With MS2, we obtain for gallium bismuthide (GaBi) in P4/nmm a density of states within about 0.2 eV of the Fermi level of 0.312 states/eV per atom and a mean Fermi velocity of 6.461 10⁵ m/s.